Calculated properties

free-standing (110) slab of tetragonal (P42/nmc) Hf$_{0.5}$Zr$_{0.5}$O$_2$ with 6 cation layers, Miller indices referred to a 3.6 × 3.6 × 5.2 Å cell, alternating Hf and Zr planes, 2 O replaced by NH per 26 Å² cell on each surface / r²SCAN on r²SCAN+rVV10 geometries (remark: not checked against measurements; the bare film is only metastable; it may have no barrier to the lower form; only metastable) / energy change from the bare film (per O replaced by NH, taking up NH3 and giving off H2O, negative if favorable) 0.922 eV
a free-standing (001) film of 6 cation layers cut from tetragonal (P42/nmc) ZrO2, indexed on a 3.6 × 3.6 × 5.2 Å cell, with 1 HCl taken up on each face per 26 Å² cell / PBEsol on r²SCAN+rVV10 geometries (remark: not checked against measurements; the film left that phase as it relaxed, and what it became depends on the search; the bare film is only metastable) / energy change from the bare film (per HCl taken up, negative if favorable) -1.797 eV